formula & space group & system & theory & exfoliation energy per unit area (HSE06+MBD) [meV/Å²] \\
\hline
Te4O9 & R-3 & scheme: MBD, parts: layers & HSE06+MBD (on r2SCAN+D4's structures) & 22.4 \\